Computed values

Ru2VSi (Fm-3m) was studied in r²SCAN+D3, where its calculated VBM–CBM gap equals 0.00 eV.
Within MS2, CuAs2O4 (P42/mbc) is found to have a C33 of 153 GPa, a C44 of 12.6 GPa and a C66 of 19.3 GPa.